## complex of W_S and an adjacent in-plane V_S in a free-standing 2H-phase WS2 monolayer
rev-vdW-DF2 results
remark: such values missed their lab check
trap level Et − Ev (+1/0): 0.22 eV
trap depth Ec − Et (+1/0): 1.64 eV
charge-state transition energy E(+1/0) on the absolute vacuum scale: -5.71 eV
trap level Et − Ev (0/-1): 1.57 eV
trap depth Ec − Et (0/-1): 0.29 eV
charge-state transition energy E(0/-1) on the absolute vacuum scale: -4.35 eV

## Cr_Hf in free-standing monolayer 1T-HfS2
HSE06 results
remark: depends on the cell's size; one charge is never the lowest in HSE06 (negative U); such values missed their lab check
trap level Et − Ev (+1/0): 0.28 eV
trap depth Ec − Et (+1/0): 1.90 eV
charge-state transition energy E(+1/0) on the absolute vacuum scale: -6.78 eV